Simulation summary

| Crystal | Theory | Remark | Result |
|---|---|---|---|
| FeSe₂(010) [Pnnm]/InF₃(11-20) [R-3c] junction | r2SCAN+rVV10 | - | ideal work of separation (W_sep) 0.962 J m⁻²; shortest interatomic distance across the interface 1.88 Å; interface dipole Δ -1.51 eV |
| TaB₂(0001) [P6/mmm]/Sr₃V₂O₈(0001) [R-3m] junction | r2SCAN+rVV10 | this method failed a lab check: work of separation | ideal work of separation (W_sep) 0.972 J m⁻² |
| PrMg₂(111) [Fd-3m]/CaMg₂Bi₂(0001) [P-3m1] junction | r2SCAN+rVV10 | this method failed a lab check: work of separation | ideal work of separation (W_sep) 1.27 J m⁻² |
| Cu₂ZnSiS₄(010) [Pmn2₁]/MgO(100) [Fm-3m] junction | r2SCAN+rVV10 | - | ideal work of separation (W_sep) 0.337 J m⁻²; shortest interatomic distance across the interface 2.86 Å; interface dipole Δ -0.0741 eV |
| NdSb(100) [Fm-3m]/Ag₂BaSnSe₄(001) [I222] junction | r2SCAN+rVV10 | this method failed a lab check: work of separation | ideal work of separation (W_sep) 0.657 J m⁻² |
| MgAl₂C₂(0001) [P-3m1]/SrZrO₃(100) [Pm-3m] junction | r2SCAN+rVV10 | - | ideal work of separation (W_sep) 1.81 J m⁻²; shortest interatomic distance across the interface 1.87 Å; interface dipole Δ 1.19 eV |
| Im-3m Na(110) on P-3m1 Zr5Te6(11-20), fit 3 | r2SCAN+rVV10 | - | ideal work of separation (W_sep) 0.838 J m⁻²; shortest interatomic distance across the interface 2.95 Å; ΔΦ (Na relative to Zr₅Te₆) -1.56 eV |
| Pd₃Te₂(010) [Cmcm]/NiS(11-20) [R3m] junction | r2SCAN+rVV10 | - | ideal work of separation (W_sep) 1.21 J m⁻²; shortest interatomic distance across the interface 2.33 Å |
| Ti₅Si₃(0001) [P6₃/mcm]/Tc(0001) [P6₃/mmc] junction | r2SCAN+rVV10 | - | ideal work of separation (W_sep) 4.85 J m⁻²; shortest interatomic distance across the interface 2.50 Å; ΔΦ (Ti₅Si₃ relative to Tc) -0.342 eV |
| Fm-3m KF(100) on Fm-3m LiBr(100) | r2SCAN+rVV10 | - | ideal work of separation (W_sep) 0.311 J m⁻²; shortest interatomic distance across the interface 2.86 Å; interface dipole Δ -1.78 eV |
| ZrSiS(001) [P4/nmm]/AlGaN₂(010) [Pmc2₁] [wurtzite (10-10)] junction | r2SCAN+rVV10 | this method failed a lab check: work of separation | ideal work of separation (W_sep) 0.729 J m⁻² |
| Be(0001) [P6₃/mmc]/BN(0001) [P6₃/mmc] junction | r2SCAN+rVV10 | this method failed a lab check: work of separation | ideal work of separation (W_sep) 0.346 J m⁻² |
| Ti(0001) [P6₃/mmc]/ZnGeP₂(110) [I-42d] junction | r2SCAN+rVV10 | this method failed a lab check: work of separation | ideal work of separation (W_sep) 3.38 J m⁻² |
| Ta₃N₅(001) [Cmcm]/ZrSe₃(001) [P2₁/m] junction | r2SCAN+rVV10 | - | ideal work of separation (W_sep) 0.640 J m⁻²; shortest interatomic distance across the interface 2.79 Å; interface dipole Δ -0.304 eV |
| Al₂O₃(100) [C2/m]/Na₃AgO₂(110) [Ibam] junction | r2SCAN+rVV10 | - | ideal work of separation (W_sep) 0.887 J m⁻²; shortest interatomic distance across the interface 1.79 Å; interface dipole Δ 1.51 eV |
| Ta₃B₂(110) [P4/mbm]/W(110) [Im-3m] junction | r2SCAN+rVV10 | - | ideal work of separation (W_sep) 7.16 J m⁻²; shortest interatomic distance across the interface 2.26 Å; ΔΦ (Ta₃B₂ relative to W) 0.111 eV |
| TbAs(100) [Fm-3m]/Nb₂C(201) [Pnma] junction | r2SCAN+rVV10 | - | ideal work of separation (W_sep) 2.06 J m⁻²; shortest interatomic distance across the interface 2.17 Å |
| Pd₇Se₂(10-1) [P2₁/c]/BeAl₂O₄(101) [Pnma] junction | r2SCAN+rVV10 | this method failed a lab check: work of separation | ideal work of separation (W_sep) 1.28 J m⁻² |
| CaPdF₆(10-11) [R-3]/Lu₂Si₂O₇(110) [C2/m] junction | r2SCAN+rVV10 | - | ideal work of separation (W_sep) 1.01 J m⁻²; shortest interatomic distance across the interface 2.24 Å; interface dipole Δ -0.727 eV |
| MnAs(10-11) [P6₃/mmc]/Cu(110) [Fm-3m] junction, coincidence cell 3 | r2SCAN+rVV10 | - | ideal work of separation (W_sep) 2.23 J m⁻²; shortest interatomic distance across the interface 2.36 Å; ΔΦ (MnAs relative to Cu) -1.08 eV |
| P63/mmc Ho(0001) on Fddd TiSi2(010), fit 4 | r2SCAN+rVV10 | - | ideal work of separation (W_sep) 3.07 J m⁻²; shortest interatomic distance across the interface 2.72 Å; ΔΦ (Ho relative to TiSi₂) -0.977 eV |
| MoTe₂(0001) [P6₃/mmc]/V₂MoO₈(010) [Cmm2] junction | r2SCAN+rVV10 | - | ideal work of separation (W_sep) 0.396 J m⁻²; shortest interatomic distance across the interface 3.16 Å; interface dipole Δ -1.87 eV |
| ScVO₄(110) [I4₁/amd]/TeO₂(101) [P4₁2₁2] junction | r2SCAN+rVV10 | - | ideal work of separation (W_sep) 0.416 J m⁻²; shortest interatomic distance across the interface 2.03 Å; interface dipole Δ 0.340 eV |
| ScSi(010) [Cmcm]/Al(100) [Fm-3m] junction | r2SCAN+rVV10 | - | ideal work of separation (W_sep) 1.81 J m⁻²; shortest interatomic distance across the interface 2.64 Å; ΔΦ (ScSi relative to Al) -1.70 eV |